First-principles data

DFT (r2SCAN) run on In-Ga-O in the amorphous phase (In:Ga at. ratio 1:5), Ga atom (bonded to 4 O; to 5 O without the defect; 2.59 Å from the defect) at an O vacancy (charge 0; the missing O was bonded to 3 Ga; nearest metals Ga at 1.9 Å, Ga at 2.2 Å, Ga at 2.4 Å, Ga at 2.6 Å and Ga at 3.9 Å) (remark: such values missed their lab check; a learned potential made the glass; the sign means little, as η is near 1) finished: ⁷¹Ga quadrupolar coupling constant C_Q = 23.1 MHz, asymmetry parameter of the nuclear quadrupole interaction = 0.94
r2SCAN with semicore states run on Ga-Zn-O in the amorphous phase (Ga:Zn at. ratio 2:1), Ga atom (bonded to 4 O at 1.80 to 1.88 Å), no defects, quench #5 (remark: such values missed their lab check; a learned potential made the glass) finished: ⁷¹Ga quadrupolar coupling constant C_Q = -17.4 MHz
LAK on r2SCAN geometries run on amorphous mixed oxide of indium, gallium and zinc in the atomic proportions 2:3:1, Ga atom (bonded to 4 O at 1.84 to 1.94 Å), no defects, quench #5 (remark: such values missed their lab check; a learned potential made the glass) finished: ⁷¹Ga quadrupolar coupling constant C_Q = 22.4 MHz
HSE06 on r2SCAN geometries run on Ga-Zn-O in the amorphous phase (Ga:Zn at. ratio 5:1), Ga atom (bonded to 5 O; 2.84 Å from the defect) at interstitial H (charge +1; as a hydroxyl; nearest metals Ga at 2.4 Å, Ga at 2.4 Å, Ga at 2.8 Å, Ga at 3.0 Å and Ga at 3.1 Å) (remark: such values missed their lab check; a learned potential made the glass) finished: ⁷¹Ga quadrupolar coupling constant C_Q = 21.7 MHz
DFT (r2SCAN) run on amorphous mixed oxide of indium, gallium and zinc in the atomic proportions 1:4:1, Ga atom (with a share of the trapped electrons; neighbours O at 1.92, 1.96 and 1.98 Å; nearest metal In at 2.78 Å; 1.61 Å from the defect) at an O vacancy (charge 0; the missing O was bonded to 3 In and 1 Ga; nearest metals Ga at 1.6 Å, In at 1.8 Å, In at 2.6 Å, In at 2.7 Å and Ga at 3.2 Å) (remark: such values missed their lab check; a learned potential made the glass) finished: ⁷¹Ga quadrupolar coupling constant C_Q = -19.9 MHz, asymmetry parameter of the nuclear quadrupole interaction = 0.36
DFT (r2SCAN) run on amorphous InGaZnO4, Ga atom (bonded to 4 O; 3.73 Å from the defect) at interstitial H (charge +1; as a hydroxyl; nearest metals Ga at 2.6 Å, In at 2.7 Å, In at 2.7 Å, Ga at 3.0 Å and Zn at 3.4 Å) (remark: such values missed their lab check; a learned potential made the glass; includes a lasting rearrangement of the glass) finished: ⁷¹Ga quadrupolar coupling constant C_Q = 20.7 MHz, asymmetry parameter of the nuclear quadrupole interaction = 0.36
r2SCAN with semicore states run on In-Ga-O in the amorphous phase (In:Ga at. ratio 1:2), Ga atom (bonded to 5 O at 1.85 to 2.08 Å), no defects, quench #4 (remark: such values missed their lab check; a learned potential made the glass) finished: ⁷¹Ga quadrupolar coupling constant C_Q = -12.6 MHz
HSE06 on r2SCAN geometries run on In-Ga-O in the amorphous phase (In:Ga at. ratio 1:1), Ga atom (bonded to 4 O; 2.61 Å from the defect) at interstitial H (charge +1; as a hydroxyl; nearest metals Ga at 2.5 Å, In at 2.6 Å, Ga at 2.6 Å, Ga at 2.7 Å and In at 2.8 Å) (remark: such values missed their lab check; a learned potential made the glass; includes a lasting rearrangement of the glass) finished: ⁷¹Ga quadrupolar coupling constant C_Q = 7.7 MHz